[vdW-DF] SrPdAuAsSb [P4/nmm]: near-Fermi-level density of states (DOS, window half-width ≈ 0.2 eV) = 0.354 states/eV per atom